crystal  symmetry  system  functional  result
anatase titanium dioxide  -  applied [100]–[001] shear of +3%  PBEsol  mean distance to the nearest neighbour 1.928 Å; shortest distance from Ti to its first shell of neighbours 1.926 Å; longest distance from Ti to its first shell of neighbours 1.986 Å
RbAlO2 (rubidium aluminate)  Pna2_1  (001)-plane biaxial strain: -3%, cell clamped out of plane  PBE  mean distance to the nearest neighbour 2.005 Å; shortest distance from Rb to its first shell of neighbours 2.769 Å; longest distance from Rb to its first shell of neighbours 3.063 Å
C5GeSi4  P3m1  in the SnSi4C5 lattice  PBEsol  mean distance to the nearest neighbour 1.938 Å; mean distance from the Ge site to its 4 nearest neighbours 1.989 Å
Hf3S3Se5Ta  -  atomically thin sheet, isotropic in-plane strain of +1%  LDA  mean distance to the nearest neighbour 2.533 Å; height between the outermost atoms 3.240 Å; shortest distance from Se to its first shell of neighbours 2.579 Å; longest distance from Se to its first shell of neighbours 2.654 Å
Ag3AuCu2Sn2  Amm2  (001)-plane biaxial strain: -2.25%, cell clamped out of plane  PBEsol  mean distance to the nearest neighbour 2.748 Å; shortest distance from Cu to its first shell of neighbours 2.674 Å; longest distance from Cu to its first shell of neighbours 3.112 Å
Co8MoNb2Ti  P-4m2  (100)-plane biaxial strain: +2%, cell clamped out of plane  PBE  mean distance to the nearest neighbour 2.502 Å; shortest distance from Nb to its first shell of neighbours 2.743 Å; longest distance from Nb to its first shell of neighbours 2.990 Å
HfNBr (hafnium nitride bromide)  -  atomically thin sheet, isotropic in-plane strain of +2%  PBEsol  mean distance to the nearest neighbour 2.335 Å; height between the outermost atoms 5.748 Å; shortest distance from N to its first shell of neighbours 2.135 Å; longest distance from N to its first shell of neighbours 2.157 Å
FeMnNi2  Pmmm  (001)-plane biaxial strain: +2%, cell clamped out of plane  PBEsol  mean distance to the nearest neighbour 2.465 Å; shortest distance from Mn to its first shell of neighbours 2.480 Å; longest distance from Mn to its first shell of neighbours 2.538 Å
tetragonal InTe  I4/mcm  -2.25% uniaxial strain along [110], other dimensions held  PBE  mean distance to the nearest neighbour 3.028 Å; shortest distance from Te to its first shell of neighbours 2.846 Å; longest distance from Te to its first shell of neighbours 2.852 Å
Mo2S6V  -  atomically thin sheet  PBE  mean distance to the nearest neighbour 2.373 Å; height between the outermost atoms 3.420 Å; lattice constant a 3.184 Å; lattice constant b 16.99 Å; mean distance from the Mo site to its 6 nearest neighbours 2.445 Å
Ga3InO6  R3  in the Al3InO6 lattice  PBE  mean distance to the nearest neighbour 1.912 Å; mean distance from the Ga site to its 6 nearest neighbours 1.969 Å
α-cuprous aluminum tetrachloride  -  applied [001]–[110] shear of +1.5%  PBEsol  mean distance to the nearest neighbour 2.181 Å; shortest distance from Cl to its first shell of neighbours 2.157 Å; longest distance from Cl to its first shell of neighbours 2.297 Å
CNNbTa  Cm  uniaxial strain ∥ [100]: +2.4%, transverse dimensions constant  PBE  mean distance to the nearest neighbour 2.239 Å; shortest distance from Nb to its first shell of neighbours 2.232 Å; longest distance from Nb to its first shell of neighbours 2.323 Å
GePd4Pt  P-6m2  in the Co4PtGe lattice  r2SCAN  mean distance to the nearest neighbour 2.423 Å; mean distance from the Pd site to its first shell of neighbours 2.631 Å
Se3Te2Zn5  Imm2  uniaxial strain ∥ [001]: +2%, transverse dimensions constant  r2SCAN  mean distance to the nearest neighbour 2.504 Å; shortest distance from Zn to its first shell of neighbours 2.468 Å; longest distance from Zn to its first shell of neighbours 2.653 Å
beta-BiI  C2/m  +1.5% uniaxial strain along [100], other dimensions held  r2SCAN+D3(BJ)  mean distance to the nearest neighbour 3.084 Å; shortest distance from I to its first shell of neighbours 3.113 Å; longest distance from I to its first shell of neighbours 3.129 Å